1. CdSr2O3 (space group P-3m1, no. 164): r2SCAN cell parameter a 3.574 angstrom, c lattice constant 8.516 angstrom, D_calc 5.917 g/cm³, mean nearest-neighbour (NN) spacing 2.485 angstrom
2. VIrGa (space group P-62m): r2SCAN cell parameter a 7.204 angstrom, c lattice constant 2.796 angstrom, D_calc 12.40 g/cm³, mean nearest-neighbour (NN) spacing 2.572 angstrom